Computed values

A bismuth-on-tellurium substitution (site 1 of 2) in orthorhombic ordered HgS0.4Te0.6 (space group F222, no. 22) (1/9 substitution) was studied in r2SCAN meta-GGA, where its substitution energy equals 1.29 eV.